Computed values

Crystal & Space group & Case & Functional & Remark & Result \\
\hline
orthorhombic Pd3Cu5 & No. 65 & +1.6% strain applied along the [001] axis & SevenNet-0 (machine-learned potential) & - & lowest ω_opt(Γ) (< 0 if imaginary) 59.72 cm^-1 \\
antiperovskite Mn3PtN & - & - & DFT-r2SCAN & not the ground state & lowest ω_opt(Γ) (< 0 if imaginary) 133.7 cm^-1 \\
cubic Sr2AuSb & No. 225 & - & DFT-PBEsol & - & lowest ω_opt(Γ) (< 0 if imaginary) 43.99 cm^-1; isotropic average of the lattice thermal conductivity tensor at 300 K 0.798 W/(m·K); average lattice thermal conductivity of the isotopically pure crystal at 300 K 0.799 W/(m·K) \\
orthorhombic CN2OS2 & No. 19 & at 2 GPa & rVV10 & - & lowest ω_opt(Γ) (< 0 if imaginary) 59.42 cm^-1 \\
cubic Ba2MgSbO6 & No. 225 & - & DFT-PBEsol & - & lowest ω_opt(Γ) (< 0 if imaginary) 115.1 cm^-1 \\
tetragonal Y2NiZn & No. 123 & - & DFT-HSE06 & - & lowest ω_opt(Γ) (< 0 if imaginary) 92.90 cm^-1 \\
tetragonal K4IClBr2 & No. 82 & - & PET-OMat-S (machine-learned potential) & - & lowest ω_opt(Γ) (< 0 if imaginary) 35.54 cm^-1 \\
tetragonal CoPt & No. 129 & in the unit cell of RuPt & DFT-PBEsol & - & lowest ω_opt(Γ) (< 0 if imaginary) 63.31 cm^-1 \\
rhombohedral Pb4SnS4Se & No. 166 & under biaxial strain of +2% in the (0001) plane, other dimensions fixed & DFT-PBEsol & - & lowest ω_opt(Γ) (< 0 if imaginary) -38.39 cm^-1 \\
rhombohedral MgTe & No. 166 & - & rev-vdW-DF2 & - & lowest ω_opt(Γ) (< 0 if imaginary) 59.98 cm^-1; isotropic average of the lattice thermal conductivity tensor at 300 K 5.428 W/(m·K); κ_lat ⊥ c at 300 K 7.446 W/(m·K); κ_L along the c axis at 300 K 1.391 W/(m·K); average lattice thermal conductivity of the isotopically pure crystal at 300 K 5.566 W/(m·K) \\
ThSi2-type YSi2 & I41/amd & -1.5% uniaxial strain along [100] & DFT-r2SCAN & - & lowest ω_opt(Γ) (< 0 if imaginary) 103.2 cm^-1 \\
monoclinic Si4GeSn3 & No. 3 & +2.4% strain applied along the [001] axis & GFN1-xTB (tight binding) & - & lowest ω_opt(Γ) (< 0 if imaginary) 32.05 cm^-1 \\
orthorhombic Cu3Ni3Sn2 & No. 69 & biaxially strained by -1.5% in the (100) plane & PET-OMat-S (machine-learned potential) & - & lowest ω_opt(Γ) (< 0 if imaginary) 69.91 cm^-1 \\
TiWPtAl3 & Amm2 & -3% uniaxial strain along [010] & DFT-r2SCAN & - & lowest ω_opt(Γ) (< 0 if imaginary) 107.3 cm^-1 \\
monoclinic RbVI6 & No. 12 & - & DFT-PBEsol & - & lowest ω_opt(Γ) (< 0 if imaginary) 26.83 cm^-1 \\
Sc4SnC2Sb & P-6m2 & - & DFT-r2SCAN & - & lowest ω_opt(Γ) (< 0 if imaginary) 61.29 cm^-1 \\